Simulation summary

orthorhombic Pt3ScO6 [Cmmm, No. 65] by r²SCAN => Pt–O nearest-neighbor distance 1.98 angstrom, Sc–O nearest-neighbor distance 2.21 angstrom
orthorhombic SrMg2MnSe4 [Cmcm, No. 63] by r²SCAN => Bader partial charge averaged over Sr sites 1.52 e, Bader partial charge averaged over Mg sites 1.69 e, Bader partial charge averaged over Mn sites 1.04 e, Bader partial charge averaged over Se sites -1.49 e
triclinic copper(II) hexafluoroantimonate [P-1, No. 2] by r2SCAN+U+rVV10 => Sb–F nearest-neighbor distance 1.85 angstrom, Cu–F nearest-neighbor distance 1.90 angstrom
triclinic C17H16BrNO3S [P-1, No. 2] by r2SCAN+rVV10 => C–H nearest-neighbor distance 1.08 angstrom, d_NN(C–C) 1.38 angstrom, C–N nearest-neighbor distance 1.40 angstrom, C–O nearest-neighbor distance 1.41 angstrom, O–S nearest-neighbor distance 1.44 angstrom, C–Br nearest-neighbor distance 1.90 angstrom
tetragonal SrPd4SbP2 [P4/mmm, No. 123] by r²SCAN => reflectance dip wavelength 510 nm, reflectivity at the bottom of the spectral dip 30 %
SrLaIn2 [P21/m] by r²SCAN => average interband contribution to Im(ε) in the 800–2500 nm range 25
rhombohedral Ca4In2Al [R-3m, No. 166] by r²SCAN => unscreened intraband plasma energy 2.77 eV, smallest eigenvalue of the unscreened plasma frequency tensor 2.33 eV, first (lowest) plasmon energy 10.36 eV, localised surface plasmon Q factor (−ε_1/ε_2) for 633 nm light 0.36, solar absorptance at zero transmittance 40 %, daylight transmission at 10 nm thickness 31 %
tetragonal Tl2ZnMnBr6 [I4, No. 79] by HSE => calculated E_g^dir 3.37 eV, calculated band gap including spin-orbit coupling 3.32 eV
orthorhombic Ca7Pt2Au2 [Imm2, No. 44] by r²SCAN => average QTAIM atomic volume of Ca 16.0 Å3, average QTAIM atomic volume of Pt 47.3 Å3, average QTAIM atomic volume of Au 45.8 Å3
triclinic CuV2Te2O10 [P-1, No. 2] by r2SCAN shifted to the HSE06 gap => refractive index n at 33° from [100] (λ = 589 nm) 2.31, refractive index at 589 nm in a direction 57° from the b axis 2.43, n (λ = 589 nm, E at 46° to c) 2.59
Ca2V3O8 [P63] by r2SCAN+U => net magnetic moment μ 0.00 Bohr magnetons per atom
MnSbTe3 [Pnma] by r2SCAN+rVV10 => Bader partial charge averaged over Mn sites 0.94 e, Bader partial charge averaged over Sb sites 0.58 e, Bader partial charge averaged over Te sites -0.51 e
triclinic Mn5Nb(PO4)6 [P1, No. 1] by r2SCAN+U => m_e* along [101] 1.0 m_0, effective mass of electrons at an angle of 12° to [110] 10 m_0, effective mass of electrons at an angle of 13° to [011] 15 m_0
cubic sodium chlorate by r²SCAN => E_form -0.73 eV/atom; vs experiment: formation enthalpy = -0.7583 eV/atom (298 K)
tetragonal AcCuGa6 [P4/mmm, No. 123] by r²SCAN => d_NN(Ga–Ga) 2.49 angstrom, Cu–Ga nearest-neighbor distance 2.57 angstrom, Ac–Ga nearest-neighbor distance 3.39 angstrom
rhombohedral FrK2Ag3P2 [R-3m, No. 166] by r2SCAN+rVV10 => principal component of the electric field gradient at the silver site -21.2 ×10²¹ V/m², Ag quadrupolar asymmetry parameter η_Q 0.03, principal component of the electric field gradient at the phosphorus site 1.00 ×10²¹ V/m², P quadrupolar asymmetry parameter η_Q 0.00
orthorhombic Sr3TaP4 [Pnma, No. 62] by r2SCAN+rVV10 => density of electronic states at ε_F 0.088 per eV per atom
hexagonal Zr6NiZn2 [P-62m, No. 189] by r²SCAN => spectral reflectance R(λ) at 450 nm 59 %, spectral reflectance R(λ) at 550 nm 57 %, spectral reflectance R(λ) at 633 nm 57 %, spectral reflectance R(λ) at 650 nm 56 %
Ti2TaCo [P4/mmm] by r²SCAN => spectral reflectance R(λ) at 450 nm 53 %, spectral reflectance R(λ) at 550 nm 54 %, spectral reflectance R(λ) at 633 nm 57 %, spectral reflectance R(λ) at 650 nm 57 %
monoclinic Y2Au5F21 [P2/c, No. 13] by r²SCAN => number of electrons in occupied 4d states per Y atom 0.9, VBM-referenced center of mass of the occupied Y 4d partial DOS -3.79 eV, number of electrons in occupied 5d states per Au atom 8.6, VBM-referenced center of mass of the occupied Au 5d partial DOS -2.72 eV, number of electrons in occupied 2p states per F atom 5.5, VBM-referenced center of mass of the occupied F 2p partial DOS -2.83 eV
monoclinic C4H8N3O3P [P2_1, No. 4] by HSE => calculated E_g 3.49 eV
FrAuUTe3 [Cmcm] by r2SCAN+rVV10 => hole effective mass along [001] 2.8 m_0, hole effective mass along the a axis 4.1 m_0
tetragonal Au2NbAl [P4/mmm, No. 123] by r²SCAN => average interband contribution to Im(ε) in the 800–2500 nm range 22
orthorhombic Ca3VN3 [Cmcm, No. 63] by GW (G₀W₀@r2SCAN) => calculated E_g^dir 1.67 eV, quasiparticle weight at the valence band maximum 0.70, quasiparticle renormalization factor Z at the CBM 0.74